Computed values

When Sr₂RhSb₂ [C2/m] is calculated with r2SCAN+rVV10, the absorptive part of the interband relative permittivity at 3 eV is 7.7 and the absorptive part of the interband relative permittivity at 5 eV is 6.4.
When SrCa₂PdPt₆B₂ [R-3m] is calculated with DFT (r2SCAN), the absorptive part of the interband relative permittivity at 0.5 eV is 47, the absorptive part of the interband relative permittivity at 0.75 eV is 42, the absorptive part of the interband relative permittivity at 1 eV is 48, the absorptive part of the interband relative permittivity at 1.25 eV is 44, the absorptive part of the interband relative permittivity at 1.5 eV is 36 and the absorptive part of the interband relative permittivity at 2 eV is 16.
We ran DFT (r2SCAN) on SrRh [P63/mmc] and found that its absorptive part of the interband relative permittivity at 0.5 eV is 6.5, its absorptive part of the interband relative permittivity at 0.75 eV is 12, its absorptive part of the interband relative permittivity at 1 eV is 14, its absorptive part of the interband relative permittivity at 1.25 eV is 14, its absorptive part of the interband relative permittivity at 1.5 eV is 13 and its absorptive part of the interband relative permittivity at 2 eV is 6.9.
When AuRhSe4 [P2/m] is calculated with DFT (r2SCAN), the absorptive part of the interband relative permittivity at 0.5 eV is 0.00, the absorptive part of the interband relative permittivity at 0.75 eV is 1.1, the absorptive part of the interband relative permittivity at 1 eV is 6.6, the absorptive part of the interband relative permittivity at 1.25 eV is 11, the absorptive part of the interband relative permittivity at 1.5 eV is 17 and the absorptive part of the interband relative permittivity at 2 eV is 20.
We ran DFT (r2SCAN) on Ti2Rh2In [P4/mbm] and found that its absorptive part of the interband relative permittivity at 3 eV is 18 and its absorptive part of the interband relative permittivity at 5 eV is 12.
When AgZn₃ [Cmcm] is calculated with DFT (r2SCAN), the absorptive part of the interband relative permittivity at 3 eV is 13 and the absorptive part of the interband relative permittivity at 5 eV is 2.4.
When Fe₂Rh₃Al [Cmmm] is calculated with DFT (r2SCAN), the absorptive part of the interband relative permittivity at 3 eV is 22 and the absorptive part of the interband relative permittivity at 5 eV is 6.4.
When Ca₂MgPt₄Si₃ [P-4m2] is calculated with DFT (r2SCAN), the absorptive part of the interband relative permittivity at 3 eV is 8.4 and the absorptive part of the interband relative permittivity at 5 eV is 6.2.
When LaYPdPt [Amm2] is calculated with DFT (r2SCAN), the absorptive part of the interband relative permittivity at 3 eV is 12 and the absorptive part of the interband relative permittivity at 5 eV is 8.6.
We ran DFT (r2SCAN) on La₃Pt₈Ag [R3m] and found that its absorptive part of the interband relative permittivity at 0.5 eV is 55, its absorptive part of the interband relative permittivity at 0.75 eV is 39, its absorptive part of the interband relative permittivity at 1 eV is 35, its absorptive part of the interband relative permittivity at 1.25 eV is 32, its absorptive part of the interband relative permittivity at 1.5 eV is 32 and its absorptive part of the interband relative permittivity at 2 eV is 20.
When Fe15Rh [Pm-3m] is calculated with DFT (r2SCAN), the absorptive part of the interband relative permittivity at 0.5 eV is 36, the absorptive part of the interband relative permittivity at 0.75 eV is 23, the absorptive part of the interband relative permittivity at 1 eV is 19, the absorptive part of the interband relative permittivity at 1.25 eV is 20, the absorptive part of the interband relative permittivity at 1.5 eV is 21 and the absorptive part of the interband relative permittivity at 2 eV is 19.
When ScMn₂Al₄ [I4/mmm] is calculated with DFT (r2SCAN), the absorptive part of the interband relative permittivity at 0.5 eV is 65, the absorptive part of the interband relative permittivity at 0.75 eV is 42, the absorptive part of the interband relative permittivity at 1 eV is 30, the absorptive part of the interband relative permittivity at 1.25 eV is 24, the absorptive part of the interband relative permittivity at 1.5 eV is 20 and the absorptive part of the interband relative permittivity at 2 eV is 17.
We ran DFT (r2SCAN) on Sr₂Zn₃Ga [Fmmm] and found that its absorptive part of the interband relative permittivity at 3 eV is 4.6 and its absorptive part of the interband relative permittivity at 5 eV is 3.6.
When Cs₂InSbI₆ [R-3] is calculated with r2SCAN+rVV10, the absorptive part of the interband relative permittivity at 0.5 eV is 3.9, the absorptive part of the interband relative permittivity at 0.75 eV is 4.6, the absorptive part of the interband relative permittivity at 1 eV is 9.4, the absorptive part of the interband relative permittivity at 1.25 eV is 11, the absorptive part of the interband relative permittivity at 1.5 eV is 11 and the absorptive part of the interband relative permittivity at 2 eV is 8.8.
We ran DFT (r2SCAN) on Ca₂Ag₄In₃ [P-3m1] and found that its absorptive part of the interband relative permittivity at 3 eV is 7.3 and its absorptive part of the interband relative permittivity at 5 eV is 4.2.
We ran DFT (r2SCAN) on Zr6SiTe2 [P-62m] and found that its absorptive part of the interband relative permittivity at 0.5 eV is 65, its absorptive part of the interband relative permittivity at 0.75 eV is 40, its absorptive part of the interband relative permittivity at 1 eV is 25, its absorptive part of the interband relative permittivity at 1.25 eV is 31, its absorptive part of the interband relative permittivity at 1.5 eV is 35 and its absorptive part of the interband relative permittivity at 2 eV is 30.